Calculated properties

reaction Ru(C2H5)Cp(CO)2* → RuCp(CO)2* + C2H5* on Ru(0001) precovered with 3.8 NH per nm², in-plane cell area 1.59 nm² / optB88-vdW//rev-vdW-DF2 (remark: the same calculation in rev-vdW-DF2 missed its lab check on clean surfaces' barriers) / Ea from the adsorbed reactant: 0.80 eV / saddle-point energy with respect to the gaseous reactant: -1.45 eV / transition-state energy relative to that on the clean surface, both referenced to the gas phase: 0.70 eV
4H-SiC (P63mc), Hf on C's site, on the 2b site with 4 Si neighbours at a mean 1.88 Å / HSE06 / lower end of the stable charge-state range: -1 e
isolated Zr⁰–Mo⁰ atom pair, lowest electronic state found, relative to the separated-atom limit / scalar-relativistic MP2 (remark: not checked against measurements) / interaction energy ΔE_int at 1.1 Å: 108.7 eV / interaction energy ΔE_int at 1.2 Å: 63.80 eV / interaction energy ΔE_int at 1.3 Å: 35.87 eV
amorphous Si3N4 with 4.3 NH2 and 4.3 NH per nm², benzotriazole adsorbed, 1.16 nm² cell / optB88-vdW//r2SCAN+rVV10 (remark: not checked against measurements; one patch of a glass that a learned potential made; the slab has a lower form) / adsorption energy of the intact molecule, negative when bound: -1.20 eV
O-vacancy defect with NH added, near the a-SiO2/a-InGaZnO4 heterointerface, distance from interface 1 into the amorphous InGaZnO4: 1.3 Å / HISS (remark: one site in one model; a metastable level in HSE06; the passivant doesn't stay bonded at the defect; includes a wider rearrangement of the stack; the same calculation in HSE06 missed its lab check) / (+3/+2) charge transition level above the VBM of amorphous InGaZnO4: 1.70 eV / (+2/+1) charge transition level above the VBM of amorphous InGaZnO4: 1.70 eV
reaction Ni(dmap)2(g) + 1/2 Si2Cl6(g) → NiSi(s) + CH3N(CH3)CH2C(CH3)O(g) + CH3NCH2(g) + 3/2 C2H2(g) + 3 HCl(g) + H2O(g), dmap: 1-dimethylamino-2-propoxide / ωB97M(2) with measured sublimation enthalpies and rev-vdW-DF2's formation energy of the solid (remark: the same calculation in ωB97M-V missed its lab check) / heat of reaction at 298 K (ΔH): 6.67 eV
OH-terminated α-cristobalite SiO2(101) bearing 4.9 single Si–OH groups per square nanometer, Si atom (in C4H13N2Si; bonded to H and 2 N, and to O of the surface) of the adsorbed product of the step O-H* + SiH(NMe2)3 → O-SiH(NMe2)2* + HNMe2, adsorbed at a surface density of 0.61 × 10¹⁴ per cm² / HSE06 ΔSCF on r2SCAN+rVV10 geometries (remark: its lab check passed, but had no case like this; the product may have lower forms) / Si 2p3/2 XPS binding energy referred to the vacuum level of the surface before adsorption and calibrated to a single measured peak: 107.34 eV / Si 2p3/2 BE shift from the substrate signal: -1.35 eV
gas-phase ion-pair formation e⁻ + ZrMe2 → ZrMe⁺ + CH3⁻ + e⁻ / B2GP-PLYP-D3(BJ)//ωB97X-D3(BJ) (remark: not checked against measurements; a ground state's spin is unsure) / thermochemical threshold at 0 K: 9.11 eV
amorphous In-Zn mixed oxide with a molar In-to-Zn ratio of 5:1, In atom (bonded to 6 O at 2.13 to 2.32 Å) (the lower in coupling of 2 such), sample 1, generated by quenching, no defect introduced / HSE06 on r2SCAN geometries (remark: such values missed their lab check, which had only other elements; a learned potential made the glass) / C_Q (e²qQ/h) of ¹¹⁵In: -174 MHz
CdTe (F-43m), Br on Te's site at the intrinsic stacking fault on (111), charge +1 / HSE06 on r2SCAN geometries (remark: not checked against measurements) / dopant segregation energy at the site closest to the fault plane, taken from the side of the polar fault with the lower dopant energy, negative values meaning segregation is favored: -0.004 eV / dopant segregation energy at the most favorable site near the fault, taken from the side of the polar fault with the lower dopant energy, negative values meaning segregation is favored: -0.009 eV
amorphous oxide with a metal composition of In:Ga:Zn = 2:1:2, O atom (neighbours Zn at 2.00 Å (which has 4 O), Zn at 2.02 Å (4 O), In at 2.18 Å (5 O), In at 2.25 Å (6 O); 2.7 Å from the defect) at an O vacancy (charge 0; the missing O was bonded to 2 Ga and 1 Zn; nearest metals Ga at 1.4 Å, Ga at 1.7 Å, Zn at 2.0 Å, Zn at 3.0 Å and In at 3.2 Å), broadened by 1 eV, energy scale aligned to the experimental peak of ZnO / r2SCAN with half a core hole (remark: such values missed their lab check; a learned potential made the glass) / E_onset (O K-edge, σ = 0.25 Mb): 531.72 eV / O K-edge absorption centroid position in the 528–548 eV window: 538.30 eV / O K-edge XANES peak energy (peak 1 of 3): 533.6 eV / hν at the 2nd of 3 O K-edge absorption maxima: 537.8 eV / O K-edge XANES peak position (peak 3 of 3): 545.7 eV
CH3CCH adsorbed on CsCl-type RuSi(110) with Ru/Si termination / RPBE//rev-vdW-DF2 (remark: the same calculation in rev-vdW-DF2 missed its lab check) / chemisorption or physisorption energy (negative if bound): -0.84 eV / formation energy with CH4(g) and H2(g) as reference states: 4.13 eV